We ran PBEsol ΔSCF on r2SCAN+rVV10 geometries on a Hf atom (bonded to 4 N, and to O of the surface) of intact adsorbed Hf(NEt2)4 on Ru(0001) surface with a 1/4 ML p(2×2) oxygen adlayer in hcp hollow sites (adsorbed at a surface density of 0.57 × 10¹⁴ per cm²) (remark: not checked against measurements; less sure for a transition metal in a compound) and found that its core-level Hf 4f7/2 binding-energy shift (relative to Hf bonded to 4 N in gaseous Hf(NEt2)4, after adding the adsorbate-free surface's work function) is 0.50 eV.
We ran HSE06 ΔSCF on r2SCAN+rVV10 geometries on a surface Hf atom (bonded to 6 O; 0.9 Å below the adsorbate-free surface's top heavy atom) beside reacted SiF4 (split into F3Si (on Hf and O) and F (on Hf)) on bare monoclinic HfO2(001) (coverage 0.95 per nm²) (remark: its lab check passed, but had no case like this; the surface is metastable, as it has a lower form; other products may be lower; less sure for a transition metal in a compound) and found that its XPS chemical shift of Hf 4f7/2 from the substrate component is 0.02 eV.
We ran HSE06 ΔSCF on r2SCAN+rVV10 geometries on a Hf atom (in C13H17HfO; bonded to O and 10 C, and to Cl of the surface) of reacted Hf(MeCp)2Me(OMe) (split into C13H17ClHfO (with Cl from the slab, with no bond to the surface) and CH3 (on Si)) on Si(100)-(2×1), with one Cl on each dimer atom (coverage 0.42 per nm²) (remark: not checked against measurements; other products may be lower; less sure for a transition metal in a compound) and found that its core-level Hf 4f7/2 binding-energy shift (relative to Hf bonded to O and 11 C in gaseous Hf(MeCp)2Me(OMe)) is 0.20 eV.
We ran r2SCAN ΔSCF on r2SCAN+rVV10 geometries on a Hf atom (bonded to 4 Br, and to 2 O of the surface) of intact adsorbed HfBr4 on OSiMe3- and OH-terminated amorphous SiO2 (2.1 and 2.1 per nm², respectively) (adsorbed at a surface density of 0.69 × 10¹⁴ per cm²) (remark: not checked against measurements; one small patch, and a learned potential made the glass; the surface is metastable, as it has a lower form; less sure for a transition metal in a compound) and found that its ΔEB(Hf 4f7/2) relative to Hf bound to 4 Br in HfBr4(g) is -1.89 eV, its Hf 4f7/2 initial-state shift vs. Hf bound to 4 Br in HfBr4(g) is -1.10 eV and its electronic relaxation part of the hafnium 4f7/2 XPS shift, referenced to Hf attached to 4 Br in HfBr4 vapour is -0.79 eV.
We ran PBEsol ΔSCF on r2SCAN+rVV10 geometries on a Hf atom (bonded to 4 N, and to 2 N of the surface) of intact adsorbed Hf(NMe2)4 on clean AlN(10-10) slab (adsorbed at a surface density of 0.59 × 10¹⁴ per cm²) (remark: not checked against measurements; partly dissociated, with a bond stretched by over 18%; less sure for a transition metal in a compound) and found that its Hf 4f7/2 CLS (reference: Hf bonded to 4 N in gas-phase TDMAHf) is 1.25 eV.
We ran r2SCAN ΔSCF on r2SCAN+rVV10 geometries on a Hf atom (in C6H18HfN3; bonded to 3 N, and to 2 O of the surface) of the adsorbed product of the step Hf(NMe2)4 → Hf(NMe2)3* + NMe2* on bare β-Ga2O3(010) (coverage 0.73 per nm²) (remark: not checked against measurements; the surface is metastable, as it has a lower form; the product may have lower forms; less sure for a transition metal in a compound) and found that its Hf 4f7/2 CLS (reference: Hf bonded to 4 N in gas-phase TDMAHf) is 1.73 eV, its Hf 4f7/2 initial-state shift vs. Hf bonded to 4 N in gas-phase Hf(NMe2)4 is 2.56 eV and its Hf 4f7/2 final-state shift ΔEfs, referenced to Hf bonded to 4 N in the free Hf(NMe2)4 molecule is -0.83 eV.
When a Hf atom (bonded to 3 N and C, and to 3 Mo of the surface) of intact adsorbed HfCp(NMe2)3 on bare Mo(110) (coverage 0.89 per nm²) is calculated with r2SCAN ΔSCF on r2SCAN+rVV10 geometries (remark: not checked against measurements; partly dissociated, with a bond stretched by over 18%; less sure for a transition metal in a compound), the core-level Hf 4f7/2 binding-energy shift (relative to Hf bonded to 3 N and 5 C in gaseous HfCp(NMe2)3, after adding the adsorbate-free surface's work function) is -0.72 eV, the initial-state part of the Hf 4f7/2 shift (relative to Hf bonded to 3 N and 5 C in gaseous HfCp(NMe2)3, after adding the adsorbate-free surface's work function) is 1.57 eV and the final-state (screening) part of the Hf 4f7/2 shift (relative to Hf bonded to 3 N and 5 C in gaseous HfCp(NMe2)3, after adding the adsorbate-free surface's work function) is -2.29 eV.
We ran r2SCAN ΔSCF on r2SCAN+rVV10 geometries on a Hf atom (in Cl3Hf; bonded to 3 Cl, and to 3 Ta of the surface) of the adsorbed product of the step HfCl4 → HfCl3* + Cl* on clean Ta(110) (adsorbed at a surface density of 0.81 × 10¹⁴ per cm²) (remark: not checked against measurements; the product may have lower forms; less sure for a transition metal in a compound) and found that its XPS chemical shift of Hf 4f7/2 vs. Hf bonded to 4 Cl in HfCl4(g) (adsorbate-free surface work function added) is -4.31 eV, its Hf 4f7/2 binding-energy shift excluding final-state relaxation, with the pre-adsorption surface work function added (reference: Hf bonded to 4 Cl in gas-phase HfCl4) is -0.72 eV and its final-state (FS) term of the Hf 4f7/2 CLS (ref. Hf bound to 4 Cl in HfCl4 gas, adsorbate-free surface WF added) is -3.59 eV.